Calculated properties

formula	symmetry	method	remark	surface energy γ [J/m2]
MgSi4C4O(11-21) surface	P3m1	r2SCAN+rVV10	may be polar	3.24
Sr2Sc7Hf2In3C3O2(001) surface	P4mm	r²SCAN	-	0.38